Calculated properties

formula  system  theory  force on AsH at 11.8 fs (positive back toward the surface) [eV/Å]  force on AsH at 23.8 fs (positive back toward the surface) [eV/Å]  force on AsH at 35.8 fs (positive back toward the surface) [eV/Å]  force on AsH at 51.66 fs (positive back toward the surface) [eV/Å]  force on AsH at 69.79 fs (positive back toward the surface) [eV/Å]  force on AsH at 93.94 fs (positive back toward the surface) [eV/Å]
OH/H-terminated GaAs(110) surface, with one OH atop every topmost Ga and one H atop every topmost As  recoil ejection of AsH from the surface, single trajectory, recoil energy 8.669 eV, whole AsH group kicked along the outward surface normal, 3 As–Ga bonds to the surface, group's As atom 2.08 Å below the topmost atom, 1.35 nm² cell, 0 K  r2SCAN molecular dynamics  2.46  3.34  3.19  2.36  2.60  1.10